DFT results

optB88-vdW//r²SCAN+rVV10 gives the reaction O-[C3H9Si]* + Hf(NMe2)4 → O-Hf(NMe2)3* + [C3H9Si]NMe2 (Hf(NMe2)4 = tetrakis(dimethylamido)hafnium) at a full inhibitor layer of (dimethylamino)trimethylsilane (bound by SiMe3(NMe2) + H* → SiC3H9* + C2H7N; 3.9 per nm²), less one molecule per cell, on amorphous Ta2O5 surface with an OH density of 4.7 nm⁻² (simulation cell cross-section 1.27 nm²) (remark: not checked against measurements; from a constrained structure, not a true saddle; one patch of a glass that a learned potential made; the slab has a lower form) a ΔETS (vs. separated reactants) of 1.02 eV and a barrier height measured from the adsorbed state of 1.90 eV.

r2SCAN meta-GGA gives an O atom (bonded to 1 In, 1 Ga and 1 Zn; 3.51 Å from the defect) at an O vacancy (charge 0; the missing O was bonded to 1 In, 2 Ga and 1 Zn; nearest metals In at 1.7 Å, Ga at 2.0 Å, Zn at 2.1 Å, Ga at 2.2 Å and In at 3.7 Å) in amorphous mixed oxide of indium, gallium and zinc in the atomic proportions 3:1:2 (remark: not checked against measurements; a learned potential made the glass; it may ionize in a larger cell; with the core hole its sign may differ) an initial-state O 1s core-level shift (CLS) from the mean O binding energy in the defect-free film of -0.25 eV and an initial-state O 1s core-level binding energy shift relative to the same atom in the defect-free structure of -0.02 eV.

r²SCAN+rVV10 gives nonpolar orthorhombic Pbcn HfO2 co-doped with 3.12 cat.% Al and 3.12 cat.% Sc and charge-compensated by vacancies on 1.56% of the oxygen sites (0 GPa, Hf30AlScO63 quasirandom supercell, single configuration) (remark: not checked against measurements) a pseudocubic short-axis length of 4.900 Å, an intermediate pseudocubic lattice parameter of 5.191 Å and a longest pseudocubic axis of 5.685 Å.

ωB97X-D3(BJ) predicts that the ligand redistribution CuCl(g) + Zn(C2H5)2(g) → Cu(C2H5)(g) + Zn(C2H5)Cl(g) has a length of the newly formed Cu–C bond in the first product of 1.92 Å, a Mayer bond index for the Cu-C bond formed in the first product of 1.09, a Hirshfeld partial charge on the Cu atom of the first product of 0.26 e, a distance between the newly bonded Zn and Cl atoms in the second product of 2.11 Å, a Mayer bond index for the Zn-Cl bond formed in the second product of 1.02 and a charge on the zinc centre in the second product by Hirshfeld partitioning of 0.50 e.

r2SCAN meta-GGA gives W-doped InGaZnO4 (R3m, 25% of Ga sites substituted, 3.1×10²¹ cm⁻³) (Ga/Zn layer-ordered crystal, periodic neutral dopants on Cs sites, pristine r2SCAN cell, no SOC) (remark: not checked against measurements; another form is close in energy, and other methods may prefer it; its carriers are neither clearly free nor bound) a mean energy of the second-lowest majority-spin W d level in the conduction band (above the valence band edge) of 3.09 eV, a bottom of the second-lowest majority-spin W d level in the conduction band (above the valence band edge) of 2.86 eV, a top of the second-lowest majority-spin W d level in the conduction band (above the valence band edge) of 3.17 eV, a filling of the second-lowest majority-spin W d level in the conduction band of 78 % and a share on W of the second-lowest majority-spin W d level in the conduction band of 69 %.

r2SCAN meta-GGA predicts that a nearest-neighbor v_O–H_i pair in rutile O2Ti (charge +1, C2v symmetry, local vibrational mode: the highest of 2) (remark: the perfect host has unstable modes in r2SCAN; the H fills the vacancy) has a harmonic vibrational frequency of 1170 cm⁻¹, a harmonic frequency calculated in the 78-atom host supercell with one k-point of 1144 cm⁻¹ and a wavenumber ν̃ in the harmonic approximation for ²H on the defect's H site of 877 cm⁻¹.

PBE0-D3(BJ)//ωB97X-D3(BJ) predicts that the gas-phase dissociative ionization e⁻ + BMe(NMe2) → B(NMe2) + CH3⁺ + 2 e⁻ (remark: not checked against measurements) has a thermodynamic threshold energy at 0 K of 13.14 eV.

LAK ΔSCF on r²SCAN geometries predicts that an In atom (neighbours O at 2.08, 2.13, 2.13, 2.15 and 2.35 Å; nearest metal In at 3.19 Å; 2.75 Å from the defect) at an O vacancy (charge +2; the missing O was bonded to 2 In and 2 Zn; nearest metals In at 2.0 Å, Zn at 2.4 Å, In at 2.7 Å, Zn at 2.8 Å and In at 3.4 Å) in amorphous mixed oxide of indium, gallium and zinc in the atomic proportions 4:1:1 (remark: not checked against measurements; a learned potential made the glass; includes a lasting rearrangement of the glass; without the cell's charged background, about 0.2 eV higher per unit of positive charge) has an In 3d XPS binding energy shift vs. the mean over In atoms in the defect-free film of 0.56 eV.